First-principles data

| crystal | symmetry | functional | result |
|---|---|---|---|
| Ba5LaTh25P32 | P2/m | DFT (r2SCAN) | enthalpy of formation -1.6 eV atom⁻¹ |
| (10-11) Mo3S3I surface | R-3 | DFT (r2SCAN) | r2SCAN molecular adsorption energy of H2O -0.88 eV |
| Hf8In4N5 | P-3m1 | DFT (r2SCAN) | net spin moment 0.0 Bohr magnetons per atom |
| Sr3CoNbO7 | Aea2 | hybrid DFT (HSE06) | net spin moment 0.0 Bohr magnetons per atom |